Compound; Theory; Remark; Result
Si₀.₅₈Al₀.₂₄Y₀.₁₈O₁.₇₉ glass; a learned potential; -; "mass density (ρ) 2.878 g cm⁻³; number density (ρN) 71.731 atoms/nm³; average cation coordination number 4.479"
Ge₀.₃₉Te₀.₂₂Se₀.₂Sb₀.₁₉ glass; r2SCAN+rVV10; a learned potential made the glass; mass density (ρ) 5.38 g cm⁻³
Ti₀.₄₈Al₀.₄Hf₀.₁₂O₁.₈ glass; r2SCAN+rVV10; a learned potential made the glass; mass density (ρ) 4.41 g cm⁻³
La₀.₄₄Hf₀.₂₈Sr₀.₂₈O₁.₅ glass; r2SCAN+rVV10; a learned potential made the glass; mass density (ρ) 6.54 g cm⁻³
amorphous Ta60La24Al16 oxide; r2SCAN+rVV10; a learned potential made the glass; "mass density (ρ) 7.053 g cm⁻³; elastic modulus (E) 95.974 GPa; average cation coordination number 6.094; average bond length 2.125 Å; ΔEf -3.263 eV per atom"
amorphous Al65Si22B13 oxynitride with 5% N; r2SCAN+rVV10; a learned potential made the glass; "mass density (ρ) 2.831 g cm⁻³; elastic modulus (E) 119.715 GPa; average cation coordination number 4.203; average bond length 1.735 Å; ΔEf -2.935 eV per atom"
aluminum silicon lanthanum oxynitride glass (Al₀.₄₉Si₀.₃₄La₀.₁₇O₁.₄₇₇N₀.₁₂₈); r2SCAN+rVV10; a learned potential made the glass; "mass density (ρ) 3.605 g cm⁻³; elastic modulus (E) 103.945 GPa; average cation coordination number 4.704; average bond length 1.946 Å; ΔEf -3.057 eV per atom"
silicon magnesium oxynitride glass (Si₀.₇₉Mg₀.₂₁O₁.₃₉₂N₀.₂₆₅); r2SCAN+rVV10; a learned potential made the glass; mass density (ρ) 2.58 g cm⁻³
amorphous Hf80Lu12Ti8 oxide; r2SCAN+rVV10; a learned potential made the glass; mass density (ρ) 9.24 g cm⁻³
Se₀.₃₅Si₀.₃₃Ge₀.₃₂ glass; r2SCAN+rVV10; a learned potential made the glass; "mass density (ρ) 4.026 g cm⁻³; elastic modulus (E) 51.496 GPa; CN_avg 3.300; average bond length 2.397 Å; ΔEf -0.062 eV per atom"
Te₀.₃₈Sb₀.₃₆Se₀.₂₆ glass; r2SCAN+rVV10; a learned potential made the glass; mass density (ρ) 5.64 g cm⁻³
Hf₀.₃₃La₀.₃Al₀.₂₉Si₀.₀₈O₁.₇ glass; r2SCAN+rVV10; a learned potential made the glass; mass density (ρ) 6.24 g cm⁻³
Ni₀.₅₆Co₀.₂₉Si₀.₁₅ glass; r2SCAN; "a learned potential made the glass; some cells are partly ordered"; mass density (ρ) 8.25 g cm⁻³
amorphous Zr53Al47 oxide; r2SCAN+rVV10; a learned potential made the glass; mass density (ρ) 4.61 g cm⁻³
silicon aluminum oxynitride glass (Si₀.₈₈Al₀.₁₂O₀.₃₆₈N₁.₀₄₈); r2SCAN+rVV10; a learned potential made the glass; "mass density (ρ) 2.941 g cm⁻³; elastic modulus (E) 205.309 GPa; average cation coordination number 4.045; average bond length 1.738 Å; ΔEf -1.526 eV per atom"
Te₀.₅₃Sb₀.₂₈Ge₀.₁₃Ga₀.₀₆ glass; r2SCAN+rVV10; a learned potential made the glass; mass density (ρ) 5.76 g cm⁻³